Simulation summary

[r²SCAN] GeO6TeZn (P312), (0001) surface plane: IP = 7.90 eV
[r²SCAN+rVV10] Ba2GaHP4O14 (P-1): density = 4.22 g/cm³, energy above the convex hull of competing phases = -17 meV atom⁻¹, atomisation energy per atom = 5.55 eV/atom
[the study of a molecule's splitting in DFT (r²SCAN, on a path from the gas that only a learned potential relaxed)] Cu3Er2Si (Pmm2), (102) surface plane (remark: on the CuSi side of (102)): r²SCAN barrier height Eb for dissociative chemisorption of gaseous CO2 = 0.00 eV
[r²SCAN] LaCuSi (P63/mmc), (11-24) surface: vacuum work function = 3.22 eV
[DD-r²SCANH with spin-orbit coupling] BaHfO9Si3 (P-6c2): DD-r2SCANH minimum direct gap minus fundamental gap = 0.20 eV
[r²SCAN] I6O18RbTl3 (P-1): elastic shear modulus = 16 GPa, E = 40 GPa
[r²SCAN] Co3Ru (Pm-3m): V/N = 11.9 Å³/atom
[HSE06] grossular (Al2Ca3O12Si3): calculated Eg (direct) = 7.06 eV, density = 3.60 g/cm³, energy above the convex hull of competing phases = -7 meV atom⁻¹ [lab value: density 3.59 g/cm³ (garnet, 298 K)]